formula; space group; method; remark; net magnetization [μB/atom]
Li₂CuAsO₄; Pc; DFT-r2SCAN; -; 0.00
HfMnSb; Pnma; DFT-r2SCAN; -; 0.00
LiBaAcTe₃; Cmcm; DFT-PBE; -; 0.00
BaAl₂O(BO₃)₂; C2; DFT-r2SCAN; -; 0.00
Ti₃Rh₃Sb₂As; Imm2; DFT-r2SCAN; -; 0.00
PaRuSbAs; P4/nmm; DFT-PBE; -; 0.00
Co8Si; I4/mmm; DFT-r2SCAN; -; 1.54
Hg (mercury); P6/mmm; DFT-r2SCAN; -; 0.00
LiTi₃Ga₄; P4̄m2; DFT-r2SCAN; -; 0.34
Co₃Ni₂Be₅; P4/mmm; DFT-r2SCAN; -; 0.02
KTb2CuSe4; Cmcm; DFT-PBE; 4f moments left out; 0.00
K₃P₇S₁₉; P1; r2SCAN+rVV10; -; 0.00